Calculated properties

Q: What does DFT-r2SCAN give for Ta4N5 (space group I4/m) (remark: metallic, and in good metals electrons carry most of the heat)?
A: The electron thermal conductivity k_e at room temperature (WF law) is 9.4 W m-1 K-1, the bulk modulus divided by modulus of rigidity is 1.72, the speed of longitudinal sound waves is 6.51 km/s, the S-wave velocity V_S is 3.72 km/s, the Debye sound velocity v_D is 4.14 km/s, the T_D is 551 K and the minimal lattice thermal conductivity (k_min) is 1.6 W m-1 K-1.

Task: estimate the DFT-r2SCAN result for Sc3GaB4 (space group Pmmm).
Answer: number of electrons in occupied 3d states per Sc atom 1.9, occupied Sc 3d band center relative to the Fermi level -2.33 eV, number of electrons in occupied 4s states per Ga atom 1.1, occupied Ga 4s band center relative to the Fermi level -6.81 eV, number of electrons in occupied 4p states per Ga atom 2.3 and occupied Ga 4p band center relative to the Fermi level -2.66 eV